{"formula": "BaCuP", "sg": "P213, #198", "xc": "DFT-r2SCAN", "electrons per atom (filled shells, Ba 5p)": 6.0, "band centre from the valence band top (filled shells, Ba 5p) [eV]": -13.53, "electrons per atom (filled shells, Cu 3d)": 9.8, "band centre from the valence band top (filled shells, Cu 3d) [eV]": -2.78, "electrons per atom (filled shells, P 3p)": 4.7, "band centre from the valence band top (filled shells, P 3p) [eV]": -2.54}
{"formula": "CIPS (CuInP2S6)", "xc": "r2SCAN+rVV10", "electrons per atom (filled shells, Cu 3d)": 9.7, "band centre from the valence band top (filled shells, Cu 3d) [eV]": -1.24, "electrons per atom (filled shells, In 5s)": 1.0, "band centre from the valence band top (filled shells, In 5s) [eV]": -6.26, "electrons per atom (filled shells, In 5p)": 1.6, "electrons per atom (filled shells, P 3p)": 2.9}
{"formula": "C12H19BO4", "sg": "P-1, #2", "xc": "r2SCAN+rVV10", "electrons per atom (filled shells, C 2p)": 2.9, "band centre from the valence band top (filled shells, C 2p) [eV]": -5.04, "electrons per atom (filled shells, H 1s)": 0.7, "band centre from the valence band top (filled shells, H 1s) [eV]": -5.45, "electrons per atom (filled shells, B 2p)": 1.3, "band centre from the valence band top (filled shells, B 2p) [eV]": -5.55}
{"formula": "Mg15V", "sg": "P-6m2, #187", "xc": "DFT-r2SCAN", "electrons per atom (filled shells, V 3d)": 4.2, "band centre from the Fermi level (filled shells, V 3d) [eV]": -1.05}
{"formula": "C4H6O4", "sg": "P21/c", "xc": "r2SCAN+rVV10", "electrons per atom (filled shells, C 2p)": 2.5, "band centre from the valence band top (filled shells, C 2p) [eV]": -4.46, "electrons per atom (filled shells, H 1s)": 0.6, "band centre from the valence band top (filled shells, H 1s) [eV]": -4.92, "electrons per atom (filled shells, O 2p)": 4.7, "band centre from the valence band top (filled shells, O 2p) [eV]": -3.21}
{"formula": "Ag3Cr(NH3)6(CN)6·2H2O", "sg": "P-1", "xc": "r2SCAN+rVV10", "electrons per atom (filled shells, O 2p)": 5.0, "band centre from the valence band top (filled shells, O 2p) [eV]": -4.67, "electrons per atom (filled shells, N 2p)": 4.0, "band centre from the valence band top (filled shells, N 2p) [eV]": -4.81, "electrons per atom (filled shells, H 1s)": 0.4, "band centre from the valence band top (filled shells, H 1s) [eV]": -7.45}
{"formula": "Mg2Cd3TeS4", "sg": "I-4m2, #119", "xc": "r2SCAN+rVV10", "electrons per atom (filled shells, Cd 4d)": 10, "band centre from the valence band top (filled shells, Cd 4d) [eV]": -8.30, "electrons per atom (filled shells, Te 5s)": 1.9, "band centre from the valence band top (filled shells, Te 5s) [eV]": -10.74, "electrons per atom (filled shells, Te 5p)": 5.1, "band centre from the valence band top (filled shells, Te 5p) [eV]": -1.92}
{"formula": "Ba2Au5Ga2", "sg": "P4/mmm", "xc": "DFT-r2SCAN", "electrons per atom (filled shells, Ba 5p)": 6.0, "band centre from the Fermi level (filled shells, Ba 5p) [eV]": -13.90, "electrons per atom (filled shells, Au 5d)": 9.7, "band centre from the Fermi level (filled shells, Au 5d) [eV]": -4.58, "electrons per atom (filled shells, Ga 4s)": 1.4, "band centre from the Fermi level (filled shells, Ga 4s) [eV]": -6.56}
{"formula": "Pd3Au12Zn", "sg": "P4/mmm, #123", "xc": "DFT-r2SCAN", "electrons per atom (filled shells, Pd 4d)": 9.5, "band centre from the Fermi level (filled shells, Pd 4d) [eV]": -2.06, "electrons per atom (filled shells, Au 5d)": 9.8, "band centre from the Fermi level (filled shells, Au 5d) [eV]": -4.27, "electrons per atom (filled shells, Zn 3d)": 10, "band centre from the Fermi level (filled shells, Zn 3d) [eV]": -7.77}
{"formula": "ZnAs2", "sg": "I4122, #98", "xc": "DFT-r2SCAN", "electrons per atom (filled shells, Zn 3d)": 10, "band centre from the valence band top (filled shells, Zn 3d) [eV]": -6.86, "electrons per atom (filled shells, As 4s)": 1.8, "band centre from the valence band top (filled shells, As 4s) [eV]": -10.42, "electrons per atom (filled shells, As 4p)": 3.7, "band centre from the valence band top (filled shells, As 4p) [eV]": -2.88}
{"formula": "Au5AlSn", "sg": "C2/c, #15", "xc": "DFT-r2SCAN", "electrons per atom (filled shells, Sn 5p)": 2.6, "band centre from the Fermi level (filled shells, Sn 5p) [eV]": -4.00}
{"formula": "AcOsH5", "sg": "Cmcm, #63", "xc": "DFT-r2SCAN", "electrons per atom (filled shells, H 1s)": 1.1, "band centre from the valence band top (filled shells, H 1s) [eV]": -4.08}
{"formula": "Sr3Ca2LaTe6", "sg": "C2/m, #12", "xc": "r2SCAN+rVV10", "electrons per atom (filled shells, La 5d)": 2.1, "electrons per atom (filled shells, La 4f)": 0.2, "band centre from the Fermi level (filled shells, La 4f) [eV]": -2.98, "electrons per atom (filled shells, Te 5s)": 1.8, "band centre from the Fermi level (filled shells, Te 5s) [eV]": -12.10, "electrons per atom (filled shells, Te 5p)": 5.2}
{"formula": "BiFeCr2O8", "sg": "C2/m, #12", "xc": "r2SCAN+U", "electrons per atom (filled shells, Cr 3d)": 3.9, "band centre from the valence band top (filled shells, Cr 3d) [eV]": -3.16, "electrons per atom (filled shells, O 2p)": 4.9, "band centre from the valence band top (filled shells, O 2p) [eV]": -3.27}
{"formula": "La2RhPdAs2O2", "sg": "P-4m2", "xc": "DFT-r2SCAN", "electrons per atom (filled shells, O 2p)": 4.7, "band centre from the Fermi level (filled shells, O 2p) [eV]": -4.25}
{"formula": "BaMo2O4(PO4)2", "sg": "P21/c, #14", "xc": "DFT-r2SCAN", "electrons per atom (filled shells, O 2p)": 4.9, "band centre from the valence band top (filled shells, O 2p) [eV]": -2.42}
{"formula": "Ti2VSn", "sg": "Ama2, #40", "xc": "DFT-r2SCAN", "electrons per atom (filled shells, Ti 3d)": 3.0, "band centre from the Fermi level (filled shells, Ti 3d) [eV]": -1.39, "electrons per atom (filled shells, V 3d)": 3.9, "band centre from the Fermi level (filled shells, V 3d) [eV]": -1.56, "electrons per atom (filled shells, Sn 5s)": 1.3, "band centre from the Fermi level (filled shells, Sn 5s) [eV]": -8.46}
{"formula": "Cs4KHg3F12", "sg": "Im-3m, #229", "xc": "DFT-r2SCAN", "electrons per atom (filled shells, F 2p)": 5.7, "band centre from the Fermi level (filled shells, F 2p) [eV]": -2.56}
{"formula": "K3Tl3CaBr8", "sg": "R-3m", "xc": "r2SCAN+rVV10", "electrons per atom (filled shells, K 3p)": 6.0, "band centre from the valence band top (filled shells, K 3p) [eV]": -12.27, "electrons per atom (filled shells, Tl 6s)": 2.0, "band centre from the valence band top (filled shells, Tl 6s) [eV]": -3.34, "electrons per atom (filled shells, Tl 6p)": 0.8, "electrons per atom (filled shells, Br 4p)": 5.6}
{"formula": "C12H8O4", "sg": "P-1, #2", "xc": "r2SCAN+rVV10", "electrons per atom (filled shells, C 2p)": 2.6, "band centre from the valence band top (filled shells, C 2p) [eV]": -5.10, "electrons per atom (filled shells, H 1s)": 0.6, "band centre from the valence band top (filled shells, H 1s) [eV]": -6.28, "electrons per atom (filled shells, O 2p)": 4.6, "band centre from the valence band top (filled shells, O 2p) [eV]": -4.71}
{"formula": "C3H18N3Na3O9S3", "sg": "R-3, #148", "xc": "r2SCAN+rVV10", "electrons per atom (filled shells, H 1s)": 0.4, "band centre from the valence band top (filled shells, H 1s) [eV]": -7.18, "electrons per atom (filled shells, S 3p)": 4.4, "band centre from the valence band top (filled shells, S 3p) [eV]": -1.22}
{"formula": "Tutton salt K2Mg(SeO4)2·6H2O", "xc": "DFT-r2SCAN", "electrons per atom (filled shells, O 2p)": 5.0, "band centre from the valence band top (filled shells, O 2p) [eV]": -2.27}
{"formula": "Mg5In3", "sg": "Fmmm, #69", "xc": "DFT-r2SCAN", "electrons per atom (filled shells, In 5s)": 1.5, "band centre from the Fermi level (filled shells, In 5s) [eV]": -5.45, "electrons per atom (filled shells, In 5p)": 3.1, "band centre from the Fermi level (filled shells, In 5p) [eV]": -2.78}
{"formula": "Mg2ZrZn", "sg": "Pmmm, #47", "xc": "DFT-r2SCAN", "electrons per atom (filled shells, Zr 4d)": 3.9, "band centre from the Fermi level (filled shells, Zr 4d) [eV]": -1.30, "electrons per atom (filled shells, Zn 3d)": 10, "band centre from the Fermi level (filled shells, Zn 3d) [eV]": -6.98}